Simulation summary

SnBa2OF6 (#9) | DFT-r2SCAN (remark: signs depend on the cell's orientation) | piezoelectric polarisation per unit strain, e11: 0.13 C/m2 | piezoelectric polarisation per unit strain, e12: 0.09 C/m2 | piezoelectric polarisation per unit strain, e13: -0.04 C/m2 | piezoelectric polarisation per unit strain, e15: -0.11 C/m2 | piezoelectric polarisation per unit strain, e24: -0.15 C/m2 | piezoelectric polarisation per unit strain, e26: 0.10 C/m2
GaMnBi2O6 (#1) | r2SCAN+U and HSE06 (remark: signs depend on the cell's orientation) | piezoelectric polarisation per unit strain, e31: -0.70 C/m2 | piezoelectric polarisation per unit strain, e32: -0.04 C/m2 | piezoelectric polarisation per unit strain, e33: -3.25 C/m2 | piezoelectric polarisation per unit strain, e34: -0.42 C/m2 | piezoelectric polarisation per unit strain, e35: 0.20 C/m2 | piezoelectric polarisation per unit strain, e36: 0.10 C/m2
BiGaPt2Zr2 (#122) | DFT-r2SCAN (remark: signs depend on the cell's orientation) | piezoelectric polarisation per unit strain, e14: -0.08 C/m2 | piezoelectric polarisation per unit strain, e36: -0.01 C/m2
BaCo(CO3)F2 (P63) | r2SCAN+U and HSE06 (remark: signs depend on the cell's orientation) | piezoelectric polarisation per unit strain, e14: -0.02 C/m2 | piezoelectric polarisation per unit strain, e15: 0.00 C/m2 | piezoelectric polarisation per unit strain, e31: -0.13 C/m2 | piezoelectric polarisation per unit strain, e33: -0.30 C/m2